Computed values

According to r2SCAN, amorphous Si₀.₇₆Al₀.₂₄O₁.₈₈ (remark: a learned potential made the glass) has a theoretical band gap E_g including band-tail states of 4.746 eV.
At the HSE06 level, amorphous Si48La47Ti5 oxide (remark: a learned potential made the glass) shows a theoretical band gap E_g including band-tail states of 5.289 eV.
At the HSE06 level, amorphous Si45Al32Y23 oxide (remark: a learned potential made the glass) shows a theoretical band gap E_g including band-tail states of 5.723 eV.
According to HSE06, amorphous Si88Mg6Sr6 oxide (remark: a learned potential made the glass) has a theoretical band gap E_g including band-tail states of 5.631 eV.
At the HSE06 level, amorphous Si₀.₄₂Y₀.₃₅Al₀.₂₃O₁.₇₁ (remark: a learned potential made the glass) shows a theoretical band gap E_g including band-tail states of 5.613 eV.
At the r2SCAN level, amorphous Si92La8 oxide (remark: a learned potential made the glass) shows a theoretical band gap E_g including band-tail states of 4.805 eV.
According to HSE06, amorphous Si₀.₉₂Al₀.₀₈O₁.₉₆ (remark: a learned potential made the glass) has a theoretical band gap E_g including band-tail states of 6.463 eV.
At the r2SCAN level, amorphous Al₀.₅₁Y₀.₂₉Si₀.₂O₁.₆ (remark: a learned potential made the glass) shows a theoretical band gap E_g including band-tail states of 4.478 eV.
According to HSE06, glassy Ta-doped SiO2 (7 cation % Ta) (remark: a learned potential made the glass) has a theoretical band gap E_g including band-tail states of 6.073 eV.
According to HSE06, amorphous Si51Al49 oxynitride with 34% N (remark: a learned potential made the glass) has a theoretical band gap E_g including band-tail states of 4.536 eV.
According to HSE06, amorphous Al₀.₆₆Ta₀.₁₄Si₀.₁₃Sc₀.₀₇O₁.₇ (remark: a learned potential made the glass) has a theoretical band gap E_g including band-tail states of 5.234 eV.
According to HSE06, amorphous silicon magnesium oxynitride (Si₀.₈₂Mg₀.₁₈O₀.₉₄₈N₀.₅₈₁) (remark: a learned potential made the glass) has a theoretical band gap E_g including band-tail states of 4.354 eV.
According to HSE06, amorphous Si79Y8Sr7Al6 oxide (remark: a learned potential made the glass) has a theoretical band gap E_g including band-tail states of 5.613 eV.
At the HSE06 level, amorphous silicon tantalum aluminum oxynitride (Si₀.₄₅Ta₀.₃₈Al₀.₁₇O₁.₀₉₇N₀.₆₇₂) (remark: a learned potential made the glass) shows a theoretical band gap E_g including band-tail states of 3.511 eV.
At the HSE06 level, glassy Sc/Ti-doped SiO2 (11 cation % Sc and 10 cation % Ti) (remark: a learned potential made the glass) shows a theoretical band gap E_g including band-tail states of 4.968 eV.
At the HSE06 level, amorphous silicon aluminum oxynitride (Si₀.₇₃Al₀.₂₇O₁.₃₈N₀.₃₂₄) (remark: a learned potential made the glass) shows a theoretical band gap E_g including band-tail states of 4.891 eV.
At the r2SCAN level, amorphous silicon aluminum yttrium oxynitride (Si₀.₆Al₀.₃₂Y₀.₀₈O₁.₅₄₃N₀.₁₇₁) (remark: a learned potential made the glass) shows a theoretical band gap E_g including band-tail states of 3.661 eV.
At the HSE06 level, amorphous silicon yttrium titanium oxynitride (Si₀.₄₉Y₀.₄₂Ti₀.₀₉O₁.₄₃₉N₀.₂₃₄) (remark: a learned potential made the glass) shows a theoretical band gap E_g including band-tail states of 3.810 eV.
At the r2SCAN level, amorphous silicon scandium lanthanum oxynitride (Si₀.₆₄Sc₀.₂₂La₀.₁₄O₁.₁₇₁N₀.₄₃₃) (remark: a learned potential made the glass) shows a theoretical band gap E_g including band-tail states of 3.203 eV.
At the HSE06 level, amorphous silicon strontium tantalum oxynitride (Si₀.₄₇Sr₀.₄₁Ta₀.₁₂O₁.₂₄₁N₀.₂₇₂) (remark: a learned potential made the glass) shows a theoretical band gap E_g including band-tail states of 4.563 eV.
At the HSE06 level, amorphous silicon aluminum yttrium oxynitride (Si₀.₅₉Al₀.₂₇Y₀.₁₄O₁.₃₅N₀.₂₉₆) (remark: a learned potential made the glass) shows a theoretical band gap E_g including band-tail states of 4.698 eV.
According to HSE06, amorphous Al₀.₅₁Y₀.₃Si₀.₁₉O₁.₅₉ (remark: a learned potential made the glass) has a theoretical band gap E_g including band-tail states of 5.530 eV.
At the HSE06 level, amorphous lanthanum silicon oxynitride (La₀.₆₁Si₀.₃₉O₁.₀₉N₀.₄₀₃) (remark: a learned potential made the glass) shows a theoretical band gap E_g including band-tail states of 3.932 eV.
At the HSE06 level, amorphous Al59Sc20Si16Sr5 oxide (remark: a learned potential made the glass) shows a theoretical band gap E_g including band-tail states of 5.490 eV.
At the HSE06 level, amorphous Si₀.₅La₀.₃₈Al₀.₀₇Ti₀.₀₅O₁.₇₈ (remark: a learned potential made the glass) shows a theoretical band gap E_g including band-tail states of 5.129 eV.
At the r2SCAN level, amorphous Al41Si38Y21 oxide (remark: a learned potential made the glass) shows a theoretical band gap E_g including band-tail states of 4.557 eV.
According to HSE06, amorphous silicon scandium oxynitride (Si₀.₇Sc₀.₃O₁.₆₈₈N₀.₁₀₈) (remark: a learned potential made the glass) has a theoretical band gap E_g including band-tail states of 4.922 eV.
According to HSE06, amorphous silicon lanthanum titanium oxynitride (Si₀.₆₃La₀.₃₂Ti₀.₀₅O₁.₀₁₈N₀.₅₄₈) (remark: a learned potential made the glass) has a theoretical band gap E_g including band-tail states of 3.896 eV.
According to HSE06, amorphous La₀.₅₁Al₀.₃₇Si₀.₁₂O₁.₅₆ (remark: a learned potential made the glass) has a theoretical band gap E_g including band-tail states of 5.197 eV.
According to r2SCAN, amorphous Si₀.₈₉Y₀.₁₁O₁.₉₄ (remark: a learned potential made the glass) has a theoretical band gap E_g including band-tail states of 4.970 eV.
At the HSE06 level, amorphous Si62Al31Y7 oxide (remark: a learned potential made the glass) shows a theoretical band gap E_g including band-tail states of 5.865 eV.
According to HSE06, amorphous Al₀.₅₇Si₀.₃₄Sc₀.₀₉O₁.₆₇ (remark: a learned potential made the glass) has a theoretical band gap E_g including band-tail states of 5.696 eV.